{"compound": "pristine Mo(110)", "system": "surface Mo atom (bonded to 10 Mo, and to O of the adsorbate; 0.1 Å above the adsorbate-free surface's top heavy atom; one of 2 alike) beside intact adsorbed (3-aminopropyl)triethoxysilane, adsorbate coverage of 0.65 per nm²", "method": "r²SCAN+rVV10", "d_min(Mo–Mo) [Å]": 2.70, "longest Mo-Mo bond distance [Å]": 3.17, "surface–adsorbate Mo–O bond length [Å]": 2.27}